[transition-state theory on rev-vdW-DF2//r2SCAN+rVV10] Cu native-oxide surrogate, Cu2O(100) with 5.6 bridging OH per square nanometer, reaction Zr(NMe2)4 → Zr(NMe2)3* + NMe2* (with further changes of bonds; Zr(NMe2)4 = tetrakis(dimethylamido)zirconium), 1.43 nm² cell, gas at 10 Pa (remark: this method missed its lab check on sticking probabilities; crowded by its periodic images; includes a rearrangement of the surface; the saddle may be that of another motion; with estimated vibrations): log10 of the rate constant from the adsorbed state in s⁻¹ at 250 °C = 7.4
[RPBE//rev-vdW-DF2] AlCl3(a) → AlCl2(a) + Cl(a) on the Cu(111) facet (remark: this method puts whole depositions too far uphill): reaction energy for separately adsorbed reactants and products = 0.16 eV
[RPBE//r2SCAN+rVV10] clean In2O3(111), bixbyite (D5_3) structure, ligand transfer O* + TiF4 → O-TiF3* + F*, which hands F to a top In atom (originally bonded to 5 O), 1.78 nm² cell (remark: not checked against measurements; a higher saddle may lie on the way; the ligand ends on another atom): E(TS) − E(adsorbed state) = 0.17 eV, transition-state energy relative to the separated reactants = -0.35 eV, activation energy of the reverse reaction = 0.22 eV
[DD-PBE0 on HSE06 geometries] indium gallium zinc oxide [P2/m], defect pair of zinc on the gallium site and a nitrogen-on-oxygen substitution (ZnGa–NO), Ga and Zn ordered in rows, charge +1, spin 1/2, on the O site with 2 Ga and 2 Zn at a mean 1.99 Å, about Cs symmetry, nucleus: In with 6 O at 2.11 to 2.21 Å, 2.97 Å from the atom with the most spin (remark: this charge is never the stable one): NQCC of ¹¹⁵In = 137 MHz, local spin population from Voronoi analysis = -0.001 electrons
[r2SCAN+rVV10] methylated amorphous SiO2 with 2.8 Si-CH3/nm² and 1.4 OH/nm² (model of SiOCH), reaction O-H* + BuCCH → O-(BuCCH·H)* (BuCCH = 1-hexyne), 1.45 nm² cell (remark: one patch of a glass that a learned potential made; the slab may have a lower form): dTS(H–C) of the bond formed in the reaction = 1.19 Å, dTS(C–O) of the bond formed in the reaction = 2.27 Å, dTS(O–H) of the bond cleaved in the reaction = 1.53 Å, lower bound on the imaginary frequency along the reaction coordinate at the transition state = 1125 cm-1, ZPE contribution to the energy of the transition state measured from the separated reactants = -0.08 eV
[ωB97M-V//ωB97X-D3(BJ)] the gas-phase dissociative electron attachment e⁻ + TiCpMe3 → TiMe3⁻ + Cp (remark: not checked against measurements; a ground state's spin is unsure): 0 K thermochemical threshold energy = 3.13 eV
[r2SCAN ΔSCF on r2SCAN+rVV10 geometries] Mo(110)-(2×1) with 0.5 ML of O in threefold hollow sites, surface Mo atom (bonded to 2 O and 10 Mo, and to O and C of the adsorbate; 1.0 Å below the adsorbate-free surface's top heavy atom) beside intact adsorbed Mo(CO)6, coverage 0.89 per nm² (remark: its lab check passed, but had no case like this; at best metastable, as a reacted form is lower): Mo 3d5/2 core-electron binding energy (CEBE) from EF on a scale anchored to one measured line = 228.39 eV, Mo 3d5/2 CLS relative to the substrate component = 0.49 eV, Mo 3d5/2 core-level shift excluding final-state screening, relative to the same line of the substrate = 0.56 eV, final-state (screening) contribution to the Mo 3d5/2 binding energy shift from the substrate line = -0.07 eV
[DLPNO-CCSD(T)/CBS//B3LYP-D4 plus ωB97M-V/SMD solvation] the aqueous reaction HF + Ge(OH)(SiH3)3 → GeF(OH)(SiH3)2 + SiH4, undissociated molecules at 1 mol/L in pure water, no explicit solvent (remark: checked against only a few measurements; the continuum hydrates HF too weakly): free-energy change ΔG from reactants to products at 25 °C = -46.0 kJ/mol
[r2SCAN+rVV10//rev-vdW-DF2] CNH2 adsorbed on Si-terminated C49-TiSi2(021) (axes a < c < b) (remark: the same calculation in rev-vdW-DF2 missed its lab check): formation energy taking CH4(g), NH3(g) and H2(g) as reference states = 1.59 eV
[DFT (LDA)] monoclinic HfO2, space group P21/c, doped with boron (12.5% of cation sites) and containing 3.12% compensating oxygen vacancies, stress-free, one quasi-random Hf28B4O62 cell (remark: not checked against measurements): energy above the polar orthorhombic phase (Pca2_1) = -62.6 meV per formula unit
[HSE06 (relaxed in HSE06)] nitrogen substituting for oxygen in amorphous indium gallium zinc oxide (In:Ga:Zn = 5:1:6), at an O site originally bonded to Zn at 1.91 Å, Zn at 1.93 Å, Zn at 1.94 Å, Zn at 1.98 Å (remark: a learned potential made the glass; not checked against measurements, and a related check on crystals missed; one site in one model): reaction energy for filling the oxygen vacancy with ½N2 (charge state 0 → -1, Fermi level at the CBM, negative if favorable) = 0.80 eV, reaction energy for filling the oxygen vacancy with ½N2 (charge state +2 → -1, Fermi level at the CBM, negative if favorable) = 0.56 eV
[rev-vdW-DF2] Si-terminated Mo5Si3(110) with an adlayer of (CH3)3CN, 1.68 nm² cell (remark: not checked against measurements; at best metastable in rev-vdW-DF2; a forced packing, past saturation; may be far too high, as forms that rebuild the surface were set aside): integral formation energy per adsorbate at 6.0 nm⁻² coverage, vs. CH4(g), NH3(g) and H2(g) = 4.27 eV
[r2SCAN ΔSCF on r2SCAN+rVV10 geometries] O-terminated TiN(111) (1 ML of O on the sites of the next N layer, with H on one third of the O atoms), surface Ti atom (bonded to 3 O, and to N of the adsorbate; 0.6 Å above the adsorbate-free surface's top heavy atom) beside intact adsorbed NH2, coverage 1.08 per nm² (remark: its lab check passed, but had no case like this; an idealized termination; its calibration, in a metal, may not carry over; at best metastable, as a reacted form is lower; a bond of the surface opens): Ti 2p3/2 core-electron binding energy (CEBE) from EF on a scale anchored to one measured line = 455.87 eV
[r2SCAN + T-matrix and Boltzmann transport] diamond-cubic Ge [Fd-3m], Y on Ge's site, charge +1, Y relaxed off the site, no free-carrier scattering (remark: this method missed its lab check on dopants that give free carriers; rough, as an atom is too loosely held to be harmonic; sensitive to a small gap between the defect's levels): lattice thermal conductivity (LTC) with 1 × 10^17 defects/cm^3 at room temperature = 59.9 W/m-K, kL (300 K, defect conc. 1e18 cm⁻³) = 57.0 W/m-K, phonon contribution to the thermal conductivity at room temperature with 1 × 10¹⁹ defects per cm³ = 45.1 W/m-K, κ_latt(300 K) at a defect concentration of 1×10²⁰ cm⁻³ = 21.9 W/m-K
[transition-state theory with Eckart tunneling on PBE0-D3(BJ)//ωB97X-D3(BJ)] gas-phase reaction WCl5 + SiF(OSiH3)3 → WCl4F + SiCl(OSiH3)3, second reactant: a molecular model of a fluoride; surface modeled: silica (remark: not checked against measurements; strong spin-orbit coupling is left out): base-10 logarithm of the limiting high-pressure rate constant k∞ in cm³ molecule⁻¹ s⁻¹ at 100 °C = -26.8, base-10 logarithm of the limiting high-pressure rate constant k∞ in cm³ molecule⁻¹ s⁻¹ at 200 °C = -24.6, base-10 logarithm of the limiting high-pressure rate constant k∞ in cm³ molecule⁻¹ s⁻¹ at 300 °C = -23.0, base-10 logarithm of the limiting high-pressure rate constant k∞ in cm³ molecule⁻¹ s⁻¹ at 400 °C = -21.9
[DFT-r2SCAN] a-In–Ga–Zn–O with cation ratio In:Ga:Zn = 2:3:1, In atom (bonded to 5 O; 3.86 Å from the defect) at an O vacancy holding two H (charge +2; as one H on metal and a hydroxyl; the missing O was bonded to 1 In and 2 Ga; nearest metals Ga at 2.0 Å, In at 2.0 Å, Ga at 2.5 Å, Zn at 3.5 Å and Ga at 3.5 Å) (remark: such values missed their lab check, which had only other elements; a learned potential made the glass): indium-115 quadrupolar coupling C_Q = 208 MHz, quadrupolar asymmetry parameter ηQ = 0.35
[DFT-r2SCAN] Heusler AlCu2Ti (remark: not checked against measurements): Ti s contribution to the projected density of states at the Fermi level = 3 %, Ti p-state weight in the summed PDOS at EF = 1 %, Ti-d fraction of the projected DOS at the Fermi energy = 64 %, Al p-state weight in the summed PDOS at EF = 11 %, Cu s contribution to the projected density of states at the Fermi level = 3 %, Cu p-state weight in the summed PDOS at EF = 5 %
[B3LYP-D4/C-PCM with no outer waters] [Cd(C5H7O2)(H2O)5]+ in aqueous media, pentagonal bipyramidal, singlet, ligand bound by 2 carbonyl O; ligand, in any protonation state: acetylacetonate: shortest bond length from Cd to the ligand's carbonyl O = 2.321 Å, longest bond length from Cd to the ligand's carbonyl O = 2.329 Å, shortest cadmium–water bond length = 2.356 Å, length of the longest cadmium–water bond = 2.488 Å
[rev-vdW-DF2] bare α-Al2O3(0001), ordered monolayer of the phosphonic acid C18H39O3P (R-PO(OH)2 → RPO3H* + H*, R = octadecyl, H* on a surface anion), 5.11 molecules per nm², 1 per cell (remark: protons moved, so the layer isn't quite the equation's product; includes a rearrangement of the surface): number of gauche torsions along the tails, Ng = 0 per cell, average number of bonds to the surface = 3 per molecule, average O–Al bond length (molecule–surface) = 1.84 Å
[a collision-limit estimate on r2SCAN-D4//PBE0-D3(BJ)] gas-phase reaction IrCl(PF3)2 → Ir(PF3)2 + Cl (remark: not checked against measurements): common logarithm of an upper bound on the high-pressure-limit rate constant in s⁻¹ at 200 °C = -30.9, common logarithm of an upper bound on the high-pressure-limit rate constant in s⁻¹ at 300 °C = -22.4, common logarithm of an upper bound on the high-pressure-limit rate constant in s⁻¹ at 400 °C = -16.4
[B3LYP-D4/C-PCM with no outer waters] aqueous [Si(C3H2O4)(OH)3]⁻, trigonal bipyramidal, singlet, ligand bound by 2 carboxyl O; ligand, in any protonation state: malonate: smallest bond length r(Si–O) to a ligand carboxyl group = 1.731 Å, Si–O(ligand carboxyl) bond length (max.) = 1.875 Å, shortest Si–OH bond length = 1.668 Å, largest Si–O(hydroxido) bond distance = 1.714 Å
[DFT-r2SCAN] titanium trialuminide [I4/mmm], Ti_Al-V_Al pair, D022 structure (remark: this method missed its lab check on diffusion in compounds; its lowest form is Ti vacancy plus 2 × Ti on Al's site; uses lower magnetic states in which it wasn't relaxed): effective defect formation energy in the stoichiometric compound at 300 °C = 3.30 eV
[RPBE//PBE0-D3(BJ)] gas-phase reaction Al(C2H5)2(CH3O) → Al(C2H5)2 + CH3O (remark: not checked against measurements): reaction enthalpy ΔrH at T = 298 K = 420.1 kJ/mol
[binary-encounter-Bethe (BEB) theory on Hartree-Fock orbitals with an ωB97M-V threshold] gaseous PHBr, name: bromohydridophosphorus (remark: not checked against measurements): total electron-impact ionization cross section Q_ion(70 eV) = 7.99 Å², total electron-impact ionization cross section Q_ion(100 eV) = 7.41 Å², total electron-impact ionization cross section Q_ion(200 eV) = 5.47 Å², total electron-impact ionization cross section Q_ion(500 eV) = 3.03 Å², total electron-impact ionization cross section Q_ion(1000 eV) = 1.79 Å²
[DFT-PBEsol] (110)-oriented silicon with hydrogen surface termination outside the reaction site, band of the antisymmetric deformation of GeH3 bonded to Ge (2 modes per cell) at the reacting site before the step GeH3* → GeH* + H2(g) (at two bonded surface atoms (Ge-GeH3 and Ge-H)), 1.3 nm² cell (remark: not checked against measurements): IR intensity per cell with the field normal to the surface = 1.7 km/mol
[r2SCAN+rVV10//rev-vdW-DF2] CH3N(CH2)CH3 adsorbed on Ru(0001) (remark: the same calculation in rev-vdW-DF2 missed its lab check): formation energy taking CH4(g), NH3(g) and H2(g) as reference states = 1.66 eV
[r2SCAN + a wind-force scattering model] dinickel silicide [Pnma], vacancy-mediated Si self-diffusion jump, 3.2 Å jump with fractional vector 0.42, -0.5, -0.23 (remark: this method missed its lab check; its sign is often wrong in transition metals): electron-wind coefficient K = Z*_wind ρ for current along the jump (negative for a push along the electron flow) = 44 uOhm cm, product of wind effective charge and resistivity, K = ρZ*_wind, current along the a axis (negative if the atom is pushed with the electrons) = 100 uOhm cm, K (= Z*w·ρ, I ∥ b, negative along the electron flow) = -44 uOhm cm, wind-force parameter K = Z*w ρ for c-axis current (negative when the electron wind pushes the atom along the electron flow) = 70 uOhm cm
[DFT-PBEsol] layer-ordered wurtzite AlN with B on 8.33% of cation sites, all in every second (0001) cation layer, stress-free, Al44B4N48 cell, lowest unconstrained path found for polarization reversal in 48 formula units (remark: not checked against measurements): energy barrier for polarization reversal = 84.0 meV per formula unit
[r2SCAN on HSE06 geometries] gallium mononitride, nitrogen self-interstitial (N(i)), charge +1, spin 1, about Cs symmetry: total spin population on the Ga atoms = 0.16 electrons, total spin population on the N atoms = 1.84 electrons
[DFT-HSE06] cubic strontium titanium trioxide, ruthenium-on-titanium substitution (RuTi), with the pure elements as reservoirs (remark: a hybrid suits this metal reservoir poorly; not checked against measurements): energy of formation for net charge -1 with the electron chemical potential at the VBM = 9.12 eV, energy of formation for net charge -2 with the electron chemical potential at the VBM = 11.78 eV
[r2SCAN+rVV10] β-Si3N4 (0001) with surface densities of 6.0 nm⁻² for NH2 and 6.0 nm⁻² for NH, C atom (in C4H10AlO; bonded to 3 H and C; one of 2 alike) of the adsorbed product of the step N-H* + AlMe2(OiPr) → N-AlMe(OiPr)* + CH4, coverage 0.67 per nm² (remark: the product may have lower forms): C–H bond length = 1.09 Å, C–C bond length = 1.53 Å, height above the topmost non-hydrogen atom of the adsorbate-free surface = 2.2 Å
[ωB97X-D3(BJ)] gas-phase protolysis Co(acac)2 + N2H4 → Co(NH2NH)(acac) + Hacac, Hacac: acetylacetone (enol), acac: acetylacetonate (remark: a ground state's spin is unsure): ΔS_rxn at 298 K and 1 bar = 45.2 J/(mol K), zero-point energy correction to the reaction enthalpy = -3.6 kJ/mol